Within r2SCAN, N on O's site near the interface of amorphous SiO2 on amorphous InGaZnO4 (1.3 Å into the amorphous InGaZnO4 from interface 1, at a site bonded to 1 Ga + 2 In) (remark: one site in one model; the glass itself may hold the carrier; the same calculation in HSE06 missed its lab check) is found to have an ε(0/-1) − E_VBM, a-InGaZnO4 of 1.31 eV.